According to r2SCAN + one-dimensional multiphonon theory with HSE06 coupling, the beryllium-vacancy pair (Be_Ga–V_N) in wurtzite GaN [P63mc] (overall spin moment 0 μB when the defect charge is +2, 1 μB when it is +1) (remark: one charge is never the lowest (negative U); from an extrapolated curve; other routes probably dominate; such values missed their lab check badly, and real capture can be far faster) has an electron capture cross section by direct multiphonon emission at 300 K for the defect in charge state +2 of 6.3e-15 cm².
At the r2SCAN level, silicon diffusion by exchange with a vacancy in V2N [P-31m] (substitutional on the V site, paired with a V vacancy, chemical potentials limited by the elemental phases or spontaneous vacancy formation, competing compounds neglected) (remark: this method missed its lab check; diffusion in real samples may be far faster) shows an activation energy of diffusion with equilibrium vacancies, V-rich of 4.86 eV and an activation energy of diffusion with equilibrium vacancies, N-rich of 3.21 eV.
According to RPBE//rev-vdW-DF2, the reaction Ru(dmbd)(CO)3* + O* → Ru(dmbd)(CO)2* + CO2* on Ru(10-15) precovered with 5.9 O per nm² (1.69 nm² cell, dmbd: 2,3-dimethylbutadiene) (remark: the layer rearranges into a higher form than its reference, and a lower one may exist; the search may have missed a lower arrangement of the layer; the clean surface was searched harder than the layer; it binds differently on the clean surface; the clean surface's cell may differ in width; the clean surface's value is doubtful) has an E_TS(covered) − E_TS(clean), both relative to the gas phase of 2.50 eV.
At the ωB97X-D3(BJ) level, the reactant complex (RC) of the protolysis ScClF2(g) + HF(g) → ScF3(g) + HCl(g) (singlet spin state) shows a S − S(separated reactants) at 298 K and 1 bar of -130.1 J/(mol K) and a Hirshfeld group charge Q of the atoms originating from the first reactant of -0.10 e.